Calculated properties

With TM, we obtain for a substitutional Zn impurity at the Ni site in YNiIn2 intermetallic (No. 63) (substitution level 1/8) a near-Fermi-level density of states (DOS, window half-width ≈ 0.4 eV) of 0.421 states/eV per atom. Calculations on a neutral native In interstitial in La2Rh4InSn3 intermetallic (No. 115) (calculated in a cell of 30 atoms) with MS1 yield a near-Fermi-level density of states (DOS, window half-width ≈ 0.4 eV) of 0.550 states/eV per atom. Calculations on a neutral Pt vacancy defect (site 1 of 3) in platinum nickel germanide (Pt5NiGe4) (No. 38) (calculated in a cell of 30 atoms) with DFT (PBEsol) yield a near-Fermi-level density of states (DOS, window half-width ≈ 0.4 eV) of 0.395 states/eV per atom. Calculations on Sn substituting for Te (site 1 of 3) in 1T'-TaTe2 (C2/m) (2.78% Sn) with v2-sregTM yield a near-Fermi-level density of states (DOS, window half-width ≈ 0.4 eV) of 0.416 states/eV per atom. With hybrid DFT (HSE06), we obtain for a substitutional Hf impurity at the Ti site (site 2 of 3) in Ti5MoCo4 intermetallic (No. 123) (substitution level 1/20) a near-Fermi-level density of states (DOS, window half-width ≈ 0.4 eV) of 0.669 states/eV per atom. Calculations on Pd3Au5 intermetallic (No. 65) with hybrid DFT (HSE06) yield a near-Fermi-level density of states (DOS, window half-width ≈ 0.4 eV) of 0.286 states/eV per atom. Calculations on Se substituting for S (3-fold site) in Bi3S4 (R-3m) (1 in 16) with v2-sregTM yield a near-Fermi-level density of states (DOS, window half-width ≈ 0.4 eV) of 0.327 states/eV per atom. Calculations on a substitutional Au impurity at the Ru site (next to 6 Ru and 8 V) in V2Ru3Zn intermetallic (No. 123) (substitution level 1/12) with DFT (PBEsol) yield a near-Fermi-level density of states (DOS, window half-width ≈ 0.4 eV) of 0.687 states/eV per atom. With DFT (r2SCAN), we obtain for a substitutional Co impurity at the Ni site (6-fold site) in LaNiIn intermetallic (No. 157) (substitution level 1/9) a near-Fermi-level density of states (DOS, window half-width ≈ 0.4 eV) of 0.741 states/eV per atom. With r²SCAN+D3(BJ)-ATM, we obtain for a substitutional Bi impurity at the Sb site in yttrium zirconium antimonide (YZrSb) (No. 139) (substitution level 1/10) a near-Fermi-level density of states (DOS, window half-width ≈ 0.4 eV) of 0.895 states/eV per atom. Calculations on yttrium nickel antimonide (YNi4Sb2) (No. 136) with HISS+SOC yield a near-Fermi-level density of states (DOS, window half-width ≈ 0.4 eV) of 0.456 states/eV per atom. Calculations on a neutral Pt-on-Pd antisite defect in MgTiPtPd intermetallic (No. 216) (calculated in a cell of 32 atoms) with DFT (r2SCAN) yield a near-Fermi-level density of states (DOS, window half-width ≈ 0.4 eV) of 0.707 states/eV per atom. With DFT (LDA), we obtain for TiCrCo2 intermetallic (No. 123) a near-Fermi-level density of states (DOS, window half-width ≈ 0.4 eV) of 0.872 states/eV per atom, a spin polarization near the Fermi level of 38.62 % and a maximum site-projected spin moment of 2.268 μB. Calculations on Cd substituting for Al (next to 6 Al and 6 W) in Ti2W2AlC3 (P-6m2) (25% Cd) with hybrid DFT (HSE06) yield a near-Fermi-level density of states (DOS, window half-width ≈ 0.4 eV) of 0.351 states/eV per atom. Calculations on ordered Zr0.75Ti1.25Si (No. 6) with DFT (r2SCAN) yield a near-Fermi-level density of states (DOS, window half-width ≈ 0.4 eV) of 0.572 states/eV per atom and an enthalpy of mixing ΔH_mix from the I4/mcm end members Zr2Si and Ti2Si of 47.54 meV atom⁻¹. Calculations on Mg14NiSn intermetallic (No. 187) with hybrid DFT (HSE06) yield a near-Fermi-level density of states (DOS, window half-width ≈ 0.4 eV) of 0.310 states/eV per atom.